Calculated properties

* Mg₃RhGa₃ in C2/m, monoclinic: DFT-r2SCAN mean atomic volume 18 Å^3/atom
* Ti₄SnP₂S in P6̄m2, hexagonal: DFT-r2SCAN mean atomic volume 17 Å^3/atom
* Fe2IrPt in Cmmm: DFT-r2SCAN mean atomic volume 14 Å^3/atom
* V2RhIr in Cmmm: DFT-r2SCAN mean atomic volume 14 Å^3/atom
* InAl₂Ge₂ in P3̄m1, trigonal: DFT-r2SCAN mean atomic volume 21 Å^3/atom
* ScHfNi₄ in F4̄3m, cubic: DFT-r2SCAN mean atomic volume 13 Å^3/atom
* AgMoBrCl₆ in P1, triclinic: r2SCAN+rVV10 mean atomic volume 28 Å^3/atom
* NaCd2InTe4 in I-42m: r2SCAN+rVV10 mean atomic volume 36 Å^3/atom